DFT results

Ti3TaIr2 in Cmmm by N12 -> energy of formation -0.61 eV per atom
YMn2Ga2C in P4/mmm, -2% uniaxial strain along [100] by HSE06 -> net moment 0.96 μB per atom
SnGe in P-3m1 by r2SCAN+SOC -> volume 29.0 Å³ per atom
NaSbSSe in R3m by r2SCAN -> energy of formation -0.71 eV per atom
NaGeSb in R3m by AM05 -> theoretical band gap 0.00 eV
LaNbS4 in P2/c by sX-LDA -> theoretical band gap 1.38 eV
HfPd6Cd in P4/mmm by HSE06 -> energy of formation -0.76 eV per atom
magnesium gallium selenide in P-42m by r2SCAN -> energy of formation -0.92 eV per atom
Ba2Ag2SeTeBr2 in P4mm by HISS+SOC -> volume 29.8 Å³ per atom
ZrSnS2Te2 in P3m1, -1.5% uniaxial strain along [11-20] by rVV10 -> mean transverse strain 0.561 %
Zr2TiCo6Sn3 in Immm by rVV10 -> theoretical band gap 0.00 eV
Cu2ScInS3Te in P1 by PBEsol (remark: doubtful: the cell and its end members may not have kept one structure) -> energy of mixing from Cu2In2S3Te and Cu2Sc2S3Te in the C2 structure 40.47 meV/atom
NaAlAsH in P63mc, +2% uniaxial strain along [11-20] by r2SCAN (remark: without LO-TO splitting) -> top optical phonon 1677 cm⁻¹
Ni5Al in Cmmm, -3% uniaxial strain along [001] by r2SCAN -> density of states within about 0.2 eV of the Fermi level 0.765 states/eV per atom, spin polarisation near the Fermi level -51.93 %, largest spin moment on one atom 0.520 μB, energy relative to the unstrained cell 4.447 meV/atom, uniaxial stress, positive in tension -4.110 GPa
Pb3SSe2 in C2/m by r2SCAN -> volume 28.5 Å³ per atom
Y3ScAu4 in P4/mmm by r2SCAN -> volume 22.1 Å³ per atom